* InCu5 (C2/m): PET-OMat-S (machine-learned potential) mean atomic volume 13 Å^3/atom